DFT results

Calculations on Zn5S2Se2Te (I-4m2) (+1% uniaxial strain along [001]) with DFT-PBEsol yield a unit-cell parameter a of 3.969 Å, a cell parameter along the c axis of 28.14 Å, a D_calc of 5.068 g/cc, a mean nearest-neighbour distance of 2.413 Å, a shortest Se nearest-neighbour distance of 2.442 Å and a maximum first-shell bond length around selenium of 2.444 Å.